Simulation summary

We ran PET-MAD-S 1.6 (machine-learned potential) on Nb₆AsPS₁₂ (space group Pm) (remark: doubtful: the cell and its end members may not have kept one structure) and found that its E_mix (ref. Nb₃AsS₆ and Nb₃PS₆, both P21/m) is 0.904 meV per atom.